DFT results

Task: estimate the DFT-r2SCAN result for Ni₆SbSe₂ (space group I4mm).
Answer: intraband plasma frequency 3.40 eV, root mean square (RMS) electron velocity on the Fermi surface 3.30 ×10⁵ m/s, figure of merit ρ0λ 14.8 ×10⁻¹⁶ Ω m², lowest plasma frequency ωp 1.84 eV, largest principal plasma frequency 3.96 eV and product of resistivity and electron mean free path along the most favourable axis 11.2 ×10⁻¹⁶ Ω m²